Calculated properties

When trichloro(cyclopentadienyl)hafnium adsorbed on Cu₂O(100) with 5.6 bridging OH per 100 Å² (model for the native oxide on copper) (A = 1.43 nm² per cell) is calculated with transition-state theory on r2SCAN+rVV10 (remark: not checked against measurements; includes a rearrangement of the surface), the Arrhenius Ea for molecular desorption at 250 °C is 1.39 eV, the log₁₀ of the Arrhenius prefactor for desorption of the intact molecule, in s⁻¹, at 250 °C is 18.4, the base-10 logarithm of the rate constant for desorption of the intact molecule in s⁻¹ at 150 °C is 1.9, the base-10 logarithm of the rate constant for desorption of the intact molecule in s⁻¹ at 250 °C is 5.0, the base-10 logarithm of the rate constant for desorption of the intact molecule in s⁻¹ at 350 °C is 7.2 and the base-10 logarithm of the rate constant for desorption of the intact molecule in s⁻¹ at 450 °C is 8.7. We ran transition-state theory on rev-vdW-DF2//r2SCAN+rVV10 on tetrakis(dimethylamido)hafnium adsorbed on a full inhibitor layer of iodoethane (bound by EtI → C2H4* + I* + ½ H2; 2.7 per nm²), less one molecule per cell, on W (110), bare (A = 1.48 nm² per cell) (remark: not checked against measurements; the reference layer relaxed to a lower form; with estimated vibrations) and found that its Arrhenius Ea for molecular desorption at 250 °C is 0.74 eV, its base-10 logarithm of the rate constant for desorption of the intact molecule in s⁻¹ at 150 °C is 10.3, its base-10 logarithm of the rate constant for desorption of the intact molecule in s⁻¹ at 250 °C is 12.0 and its base-10 logarithm of the rate constant for desorption of the intact molecule in s⁻¹ at 350 °C is 13.1. When phenylphosphonic acid adsorbed on amorphous HfO₂ surface with an OH density of 6.7 nm⁻² (A = 1.19 nm² per cell) is calculated with transition-state theory on ωB97M-V//r2SCAN+rVV10 (remark: not checked against measurements; one patch of a glass that a learned potential made), the Arrhenius Ea for molecular desorption at 250 °C is 2.02 eV, the base-10 logarithm of the rate constant for desorption of the intact molecule in s⁻¹ at 150 °C is -4.0, the base-10 logarithm of the rate constant for desorption of the intact molecule in s⁻¹ at 250 °C is 0.6, the base-10 logarithm of the rate constant for desorption of the intact molecule in s⁻¹ at 350 °C is 3.8 and the base-10 logarithm of the rate constant for desorption of the intact molecule in s⁻¹ at 450 °C is 6.0. When Mo(CO)6 adsorbed on a full inhibitor layer of CF3COOH (bound by CF3COOH + OH* → C2O2F3* + H2O; 3.6 per nm²) on amorphous Al₂O₃ surface with an OH density of 7.2 nm⁻² (A = 1.11 nm² per cell) is calculated with transition-state theory on ωB97M-V//r2SCAN+rVV10 (remark: not checked against measurements; one patch of a glass that a learned potential made; the slab has a lower form; with estimated vibrations), the Arrhenius Ea for molecular desorption at 250 °C is 0.54 eV, the base-10 logarithm of the rate constant for desorption of the intact molecule in s⁻¹ at 150 °C is 10.0, the base-10 logarithm of the rate constant for desorption of the intact molecule in s⁻¹ at 250 °C is 11.2 and the base-10 logarithm of the rate constant for desorption of the intact molecule in s⁻¹ at 350 °C is 12.1. We ran transition-state theory on rev-vdW-DF2//r2SCAN+rVV10 on tricarbonyl(trimethylenemethane)ruthenium adsorbed on a full inhibitor layer of trimethoxy(phenyl)silane (bound by SiPh(OMe)3 + H* → SiC8H11O2* + CH4O; 2.1 per nm²), less one molecule per cell, on amorphous SiO₂ surface with an OH density of 4.1 nm⁻² (A = 1.45 nm² per cell) (remark: not checked against measurements; one patch of a glass that a learned potential made; the reference layer relaxed to a lower form; the slab has a lower form; with estimated vibrations) and found that its Arrhenius Ea for molecular desorption at 250 °C is 0.57 eV, its base-10 logarithm of the rate constant for desorption of the intact molecule in s⁻¹ at 150 °C is 10.7, its base-10 logarithm of the rate constant for desorption of the intact molecule in s⁻¹ at 250 °C is 12.1 and its base-10 logarithm of the rate constant for desorption of the intact molecule in s⁻¹ at 350 °C is 12.9. We ran transition-state theory on optB88-vdW//r2SCAN+rVV10 on RuO4 adsorbed on a full inhibitor layer of butanal (bound by butanal → C4H7O* + ½ H2; 5.6 per nm²) on clean TiN(100) (A = 1.78 nm² per cell) (remark: not checked against measurements; each molecule is taken to wait as the bound ion; the adsorbed precursor is ionized, so this holds only at about one per cell; with estimated vibrations) and found that its Arrhenius Ea for molecular desorption at 250 °C is 1.00 eV, its base-10 logarithm of the rate constant for desorption of the intact molecule in s⁻¹ at 150 °C is 3.5, its base-10 logarithm of the rate constant for desorption of the intact molecule in s⁻¹ at 250 °C is 5.8 and its base-10 logarithm of the rate constant for desorption of the intact molecule in s⁻¹ at 350 °C is 7.3. We ran transition-state theory on optB88-vdW//r2SCAN+rVV10 on tetrakis(dimethylamido)molybdenum adsorbed on bare Pt(111) (1.07 nm² cell) (remark: not checked against measurements; its electronic state is in doubt) and found that its Arrhenius Ea for molecular desorption at 250 °C is 3.54 eV, its base-10 logarithm of the rate constant for desorption of the intact molecule in s⁻¹ at 150 °C is -19.1, its base-10 logarithm of the rate constant for desorption of the intact molecule in s⁻¹ at 250 °C is -11.0, its base-10 logarithm of the rate constant for desorption of the intact molecule in s⁻¹ at 350 °C is -5.5 and its base-10 logarithm of the rate constant for desorption of the intact molecule in s⁻¹ at 450 °C is -1.6. When HfCl4 adsorbed on a full inhibitor layer of 1,2,4-triazole (bound by triazole + NH2* → C2H2N3* + NH3; 3.4 per nm²), less one molecule per cell, on a-Si₃N₄ with 4.3 NH₂/nm² and 4.3 NH/nm² (A = 1.16 nm² per cell) is calculated with transition-state theory on rev-vdW-DF2//r2SCAN+rVV10 (remark: not checked against measurements; one patch of a glass that a learned potential made; the slab has a lower form; with estimated vibrations), the Arrhenius Ea for molecular desorption at 250 °C is 1.79 eV, the base-10 logarithm of the rate constant for desorption of the intact molecule in s⁻¹ at 150 °C is -4.5, the base-10 logarithm of the rate constant for desorption of the intact molecule in s⁻¹ at 250 °C is -0.4 and the base-10 logarithm of the rate constant for desorption of the intact molecule in s⁻¹ at 350 °C is 2.3. We ran transition-state theory on r2SCAN+rVV10 on bis(acetylacetonato)dicarbonylruthenium adsorbed on amorphous MoO₃ with 4.1 × 10¹⁴ OH/cm² (model of Mo native oxide) (A = 1.46 nm² per cell) (remark: not checked against measurements; one patch of a glass that a learned potential made) and found that its Arrhenius Ea for molecular desorption at 250 °C is 1.16 eV, its log₁₀ of the Arrhenius prefactor for desorption of the intact molecule, in s⁻¹, at 250 °C is 19.8, its base-10 logarithm of the rate constant for desorption of the intact molecule in s⁻¹ at 150 °C is 5.9, its base-10 logarithm of the rate constant for desorption of the intact molecule in s⁻¹ at 250 °C is 8.6, its base-10 logarithm of the rate constant for desorption of the intact molecule in s⁻¹ at 350 °C is 10.4 and its base-10 logarithm of the rate constant for desorption of the intact molecule in s⁻¹ at 450 °C is 11.7. We ran transition-state theory on optB88-vdW//r2SCAN+rVV10 on bis(ethylcyclopentadienyl)ruthenium adsorbed on a full inhibitor layer of acetylacetone (enol) (bound by Hacac → C5H7O2* + ½ H2; 2.7 per nm²) on Cu (111), bare (A = 1.48 nm² per cell) (remark: not checked against measurements; with estimated vibrations) and found that its Arrhenius Ea for molecular desorption at 250 °C is 0.78 eV, its base-10 logarithm of the rate constant for desorption of the intact molecule in s⁻¹ at 150 °C is 8.9, its base-10 logarithm of the rate constant for desorption of the intact molecule in s⁻¹ at 250 °C is 10.7 and its base-10 logarithm of the rate constant for desorption of the intact molecule in s⁻¹ at 350 °C is 11.9. We ran transition-state theory on HSE06-D3(BJ)//r2SCAN+rVV10 on (ethylcyclopentadienyl)(pyrrolyl)ruthenium adsorbed on amorphous Ta2O5 with 4.7 OH per nm² (1.27 nm² cell) (remark: not checked against measurements; one patch of a glass that a learned potential made; the slab has a lower form) and found that its Arrhenius Ea for molecular desorption at 250 °C is 2.06 eV, its base-10 logarithm of the rate constant for desorption of the intact molecule in s⁻¹ at 150 °C is -5.8, its base-10 logarithm of the rate constant for desorption of the intact molecule in s⁻¹ at 250 °C is -1.1, its base-10 logarithm of the rate constant for desorption of the intact molecule in s⁻¹ at 350 °C is 2.1 and its base-10 logarithm of the rate constant for desorption of the intact molecule in s⁻¹ at 450 °C is 4.4. We ran transition-state theory on r2SCAN+rVV10 on RuO4 adsorbed on a full inhibitor layer of C6H6 (bound by C6H6 → C6H6*; 2.5 per nm²) on bare Ru(0001) (1.57 nm² cell) (remark: not checked against measurements; with estimated vibrations) and found that its Arrhenius Ea for molecular desorption at 250 °C is 2.16 eV, its log₁₀ of the Arrhenius prefactor for desorption of the intact molecule, in s⁻¹, at 250 °C is 17.2, its base-10 logarithm of the rate constant for desorption of the intact molecule in s⁻¹ at 150 °C is -8.6, its base-10 logarithm of the rate constant for desorption of the intact molecule in s⁻¹ at 250 °C is -3.6 and its base-10 logarithm of the rate constant for desorption of the intact molecule in s⁻¹ at 350 °C is -0.3. When tricarbonyl(trimethylenemethane)ruthenium adsorbed on a full inhibitor layer of (dimethylamino)trimethylsilane (bound by SiMe3(NMe2) → SiC5H14N* + ½ H2; 2.0 per nm²), less one molecule per cell, on Mo (110), bare (A = 1.54 nm² per cell) is calculated with transition-state theory on optB88-vdW//r2SCAN+rVV10 (remark: not checked against measurements; the adsorbed molecule has taken so much charge that it has all but reacted; with estimated vibrations), the Arrhenius Ea for molecular desorption at 250 °C is 5.06 eV, the base-10 logarithm of the rate constant for desorption of the intact molecule in s⁻¹ at 150 °C is -40.4, the base-10 logarithm of the rate constant for desorption of the intact molecule in s⁻¹ at 250 °C is -28.9 and the base-10 logarithm of the rate constant for desorption of the intact molecule in s⁻¹ at 350 °C is -21.1. When butanethiol adsorbed on Co (0001), bare (A = 0.84 nm² per cell) is calculated with transition-state theory on r2SCAN+rVV10, the Arrhenius Ea for molecular desorption at 250 °C is 1.53 eV, the log₁₀ of the Arrhenius prefactor for desorption of the intact molecule, in s⁻¹, at 250 °C is 18.0, the base-10 logarithm of the rate constant for desorption of the intact molecule in s⁻¹ at 150 °C is -0.2, the base-10 logarithm of the rate constant for desorption of the intact molecule in s⁻¹ at 250 °C is 3.3, the base-10 logarithm of the rate constant for desorption of the intact molecule in s⁻¹ at 350 °C is 5.6 and the base-10 logarithm of the rate constant for desorption of the intact molecule in s⁻¹ at 450 °C is 7.3.